GGA-PBEsol run on polar orthorhombic (Pca21) HfO2 with Sr on 3.12% of the cation sites and compensating vacancies on 1.56% of the O sites, (001) film at +1% biaxial strain, one quasi-random Hf31SrO63 cell, single domain, axis 1 the long one and 3 along the polarization as counted from fluorite (remark: not checked against measurements) finished: elastic constant C44 = 85 GPa, elastic constant C55 = 76 GPa, elastic constant C66 = 110 GPa